DFT results

crystal	space group	functional	result
CdAs	Pbca	r²SCAN	per-atom electron population of the occupied Cd(4d) states 10; barycentre of the filled part of the Cd 4d band referenced to the valence band edge E_v -8.97 eV; per-atom electron population of the occupied As(4s) states 1.8; barycentre of the filled part of the As 4s band referenced to the valence band edge E_v -10.92 eV; per-atom electron population of the occupied As(4p) states 4.1; barycentre of the filled part of the As 4p band referenced to the valence band edge E_v -2.83 eV
EuPt4Ge12	Im-3	r²SCAN	per-atom electron population of the occupied Eu(5d) states 1.8; barycentre of the filled part of the Eu 5d band referenced to the Fermi energy -3.65 eV; per-atom electron population of the occupied Eu(4f) states 6.8; barycentre of the filled part of the Eu 4f band referenced to the Fermi energy -0.51 eV; per-atom electron population of the occupied Pt(5d) states 8.9; barycentre of the filled part of the Pt 5d band referenced to the Fermi energy -3.87 eV
YHf2NiCu2Al3	Amm2	r²SCAN	per-atom electron population of the occupied Y(4d) states 2.3; barycentre of the filled part of the Y 4d band referenced to the Fermi energy -2.15 eV; per-atom electron population of the occupied Hf(5d) states 3.1; barycentre of the filled part of the Hf 5d band referenced to the Fermi energy -2.02 eV; per-atom electron population of the occupied Ni(3d) states 8.9; barycentre of the filled part of the Ni 3d band referenced to the Fermi energy -2.28 eV
BiMnO4	I4_1/a	r2SCAN+U	per-atom electron population of the occupied Bi(6s) states 1.8; barycentre of the filled part of the Bi 6s band referenced to the valence band edge E_v -8.70 eV; per-atom electron population of the occupied Bi(6p) states 1.1; barycentre of the filled part of the Bi 6p band referenced to the valence band edge E_v -4.78 eV; per-atom electron population of the occupied Mn(3d) states 4.8; barycentre of the filled part of the Mn 3d band referenced to the valence band edge E_v -4.53 eV
TaRh5Al4	P4/mmm	r²SCAN	per-atom electron population of the occupied Ta(5d) states 3.8; barycentre of the filled part of the Ta 5d band referenced to the Fermi energy -2.57 eV; per-atom electron population of the occupied Rh(4d) states 8.4; barycentre of the filled part of the Rh 4d band referenced to the Fermi energy -3.37 eV; per-atom electron population of the occupied Al(3p) states 2.1; barycentre of the filled part of the Al 3p band referenced to the Fermi energy -4.62 eV
YCo6As4	P-6m2	r²SCAN	per-atom electron population of the occupied Y(4d) states 2.4; per-atom electron population of the occupied Co(3d) states 7.9; barycentre of the filled part of the Co 3d band referenced to the Fermi energy -2.01 eV; per-atom electron population of the occupied As(4s) states 1.6; barycentre of the filled part of the As 4s band referenced to the Fermi energy -12.49 eV; per-atom electron population of the occupied As(4p) states 3.7
MgNi3Rh3P4	P-6m2	r²SCAN	per-atom electron population of the occupied Ni(3d) states 8.9; barycentre of the filled part of the Ni 3d band referenced to the Fermi energy -2.52 eV; per-atom electron population of the occupied Rh(4d) states 8.2; barycentre of the filled part of the Rh 4d band referenced to the Fermi energy -3.46 eV; per-atom electron population of the occupied P(3p) states 3.7; barycentre of the filled part of the P 3p band referenced to the Fermi energy -5.37 eV
Ba(O2)F	Cm	r²SCAN	per-atom electron population of the occupied Ba(5p) states 5.9; barycentre of the filled part of the Ba 5p band referenced to the valence band edge E_v -11.57 eV; per-atom electron population of the occupied O(2p) states 4.2; barycentre of the filled part of the O 2p band referenced to the valence band edge E_v -4.50 eV; per-atom electron population of the occupied F(2p) states 5.8; barycentre of the filled part of the F 2p band referenced to the valence band edge E_v -3.49 eV
ZnPd2PtO6	Cmmm	r²SCAN	per-atom electron population of the occupied Zn(3d) states 9.9; barycentre of the filled part of the Zn 3d band referenced to the Fermi energy -5.83 eV; per-atom electron population of the occupied Pd(4d) states 8.0; barycentre of the filled part of the Pd 4d band referenced to the Fermi energy -4.61 eV; per-atom electron population of the occupied Pt(5d) states 8.0; barycentre of the filled part of the Pt 5d band referenced to the Fermi energy -3.40 eV
Sr2BiAlSe5	Cmc2_1	r2SCAN+rVV10	per-atom electron population of the occupied Bi(6s) states 2.0; barycentre of the filled part of the Bi 6s band referenced to the valence band edge E_v -9.96 eV; per-atom electron population of the occupied Bi(6p) states 2.3; per-atom electron population of the occupied Al(3p) states 1.7; per-atom electron population of the occupied Se(4p) states 4.9; barycentre of the filled part of the Se 4p band referenced to the valence band edge E_v -1.98 eV
Hg3(SeO4)(TeO3)2	P2_1	r2SCAN+rVV10	per-atom electron population of the occupied Hg(5d) states 9.9; barycentre of the filled part of the Hg 5d band referenced to the valence band edge E_v -4.73 eV; per-atom electron population of the occupied Te(5s) states 1.4; barycentre of the filled part of the Te 5s band referenced to the valence band edge E_v -7.85 eV; per-atom electron population of the occupied Te(5p) states 1.9; barycentre of the filled part of the Te 5p band referenced to the valence band edge E_v -4.09 eV
Mg5Ga4Bi	P4/mmm	r²SCAN	per-atom electron population of the occupied Ga(4s) states 1.6; barycentre of the filled part of the Ga 4s band referenced to the Fermi energy -5.96 eV; per-atom electron population of the occupied Ga(4p) states 2.8; barycentre of the filled part of the Ga 4p band referenced to the Fermi energy -3.02 eV; per-atom electron population of the occupied Bi(6s) states 1.9; barycentre of the filled part of the Bi 6s band referenced to the Fermi energy -11.08 eV
Na4Ce3SnS8	R-3m	r²SCAN	per-atom electron population of the occupied S(3p) states 4.8; barycentre of the filled part of the S 3p band referenced to the Fermi energy -2.56 eV
C15H9NO6	P-1	r2SCAN+rVV10	per-atom electron population of the occupied C(2p) states 2.6; barycentre of the filled part of the C 2p band referenced to the valence band edge E_v -5.13 eV; per-atom electron population of the occupied H(1s) states 0.6; barycentre of the filled part of the H 1s band referenced to the valence band edge E_v -6.30 eV; per-atom electron population of the occupied O(2p) states 4.4; barycentre of the filled part of the O 2p band referenced to the valence band edge E_v -4.58 eV
InVF6	P-31c	r2SCAN+U	per-atom electron population of the occupied In(5s) states 0.4; barycentre of the filled part of the In 5s band referenced to the valence band edge E_v -7.47 eV; per-atom electron population of the occupied In(5p) states 0.5; barycentre of the filled part of the In 5p band referenced to the valence band edge E_v -5.80 eV; per-atom electron population of the occupied V(3d) states 2.9; barycentre of the filled part of the V 3d band referenced to the valence band edge E_v -2.23 eV
C10H22I2N10NiS2	P-1	r2SCAN+rVV10	per-atom electron population of the occupied H(1s) states 0.6; barycentre of the filled part of the H 1s band referenced to the valence band edge E_v -7.11 eV; per-atom electron population of the occupied S(3p) states 3.8; barycentre of the filled part of the S 3p band referenced to the valence band edge E_v -3.30 eV; per-atom electron population of the occupied I(5p) states 5.7; barycentre of the filled part of the I 5p band referenced to the valence band edge E_v -0.63 eV